[HSE] SiO2 on Si0.75Ge0.25(110) strained to the silicon lattice, Si dangling bond (backed by three Si, a centre of the Pb family) near the interface, 0.9 Å into the Si0.75Ge0.25 from interface 1, total charge -1, reaction: Si-H + H in a bond of the channel → bare Si + H2 (remark: one path at one site in one model; the bonds that change differ from those named; this method missed its lab check): Ea,fwd = 0.76 eV, reverse barrier = 0.91 eV, energy change of the reaction (products minus reactants) = -0.15 eV
[RPBE] near-interface Si dangling bond backed by three Si, SiO2 on Si(001), model 3, 0.8 Å into the Si from interface 2, total charge 0, reaction: Si• + HF → Si-F + H (remark: one path at one site in one model; the released atom ends up bonded, not free; not checked against measurements): Ea,fwd = 0.92 eV